Simulation summary

With harmonic transition-state theory on optB88-vdW//rev-vdW-DF2, we obtain for the H-transfer step from adsorbed SiH2OH to the Mo(111) surface, SiH2OH* → SiHOH* + H* (remark: the same calculation in rev-vdW-DF2 missed its lab check on barriers) a log10 of the rate constant of the forward reaction in s⁻¹ at 200 °C of 10.6, a log10 of the rate constant of the forward reaction in s⁻¹ at 300 °C of 11.1, a log10 of the rate constant of the forward reaction in s⁻¹ at 400 °C of 11.4 and a log10(k_rev/s⁻¹) at 300 °C, per site at unit coverages of 8.8. Calculations on the H-transfer step from adsorbed CH3CHO to the Ru(0001) surface, CH3CHO* → CH3CO* + H* with harmonic transition-state theory on r2SCAN+rVV10//rev-vdW-DF2 (remark: the same calculation in rev-vdW-DF2 missed its lab check on barriers) yield a log10 of the rate constant of the forward reaction in s⁻¹ at 200 °C of 13.0, a log10 of the rate constant of the forward reaction in s⁻¹ at 300 °C of 13.1, a log10 of the rate constant of the forward reaction in s⁻¹ at 400 °C of 13.1, a log10(k_rev/s⁻¹) at 300 °C, per site at unit coverages of 5.6 and a log10 of the reactive sticking probability at 300 °C of 0.0.